Computed values

DFT (PBEsol) gives CaMgLaAg (space group No. 99) a calculated bandgap energy of 0.00 eV.

HSE06 hybrid DFT gives Se_S (site 1 of 3) in SrPS3 (space group No. 14) (1 in every 24 substituted) a calculated largest gap near E_F of 4.213 eV and a calculated occupied-unoccupied gap of 4.213 eV.

r2SCAN+D3(BJ) gives SnSeS (space group No. 7) a directionally averaged hole effective mass (harmonic mean) of 0.549 m_e.

r2SCAN meta-GGA predicts that Hf3NbCo2 (space group P4/mmm) has a mean atomic volume of 16.9 Å³ per atom.

r2SCAN meta-GGA predicts that a (100)-oriented slab of W3MoC4 (~7 Å slab cut parallel to {11-20} of the hexagonal parent structure, with Nb occupying the outermost Mo sites) (remark: doubtful) has a DOS within ~0.2 eV of E_F of 0.422 states/eV per atom.

HSE06 hybrid DFT predicts that Va_O^{×} (site 2 of 4) in Al2TaNbO8 (space group No. 5) (24-atom simulation cell) has a calculated largest gap near E_F of 2.446 eV and a calculated occupied-unoccupied gap of 1.836 eV.

r2SCAN meta-GGA predicts that the Tl4InBr5(100) surface (space group No. 87) (10.3 Å thick film) has an ionization potential (IP) of 5.40 eV.

HISS predicts that Si substituting for Sb in FrMnSb (space group P4/nmm) (1 in 8) has a calculated occupied-unoccupied gap of 0.468 eV, a total spin moment per cell of 1 Bohr magnetons and a largest local magnetic moment (spin contribution) of 4.695 Bohr magnetons.

r2SCAN meta-GGA gives HfZr2NbN4 (space group No. 123) an a of 3.202 Å and a c of 9.074 Å.

PET-MAD-S 1.6 (machine-learned potential) gives CuAg3Ge4P4S4 (space group No. 160) an incompressibility of 68 GPa.

HSE06 hybrid DFT gives Y_Sc^{×} (site 3 of 3) in YSc5N6 (space group No. 123) (48-atom simulation cell) a calculated largest gap near E_F of 0.900 eV and a calculated occupied-unoccupied gap of 0.900 eV.

HISS gives a neutral Mg vacancy (next to 8 Mg and 4 Sc) in Mg5Sc4 (space group I4/mmm) (27-atom cell) (remark: doubtful: the average over energy may be far from the value at the Fermi level itself, and can even change the other way) a DOS within ~0.4 eV of E_F of 0.634 states/eV per atom.